Calculated properties

* monoclinic Mo2 O5 Si1 (space group C2): DFT (r2SCAN) heat of formation -2.29 eV atom⁻¹